Q: What does r²SCAN+SOC give for LaScIrO6 [P-31c]?
A: The μ_orb of Ir (spins ∥ [103]) is -0.030 μB, the μ_orb of O (spins ∥ [103]) is 0.011 μB, the orbital moment per Ir atom for M ∥ [1 0 −0.09] is -0.024 μB and the orbital moment per O atom for M ∥ [1 0 −0.09] is 0.011 μB.

Q: What does r²SCAN with HSE06 band edges give for an oxygen-on-fluorine antisite defect in Al2SnB2O6F2 [I41/amd]?
A: The number of unpaired electrons (q = +1) is 0.00, the number of unpaired electrons (q = 0) is 1 and the number of unpaired electrons (q = -1) is 0.00.

Task: estimate the r²SCAN+SOC result for InCo8Hf3 [P3m1].
Answer: MAE/V -0.46 MJ/m³ and magnetic anisotropy energy (MAE) -0.058 meV per magnetic atom

Task: estimate the r²SCAN+U result for MnFeP4O12 [C2/c] (at 300 K).
Answer: lattice thermal conductivity along the a axis within a single 100 nm grain 1.1 W/mK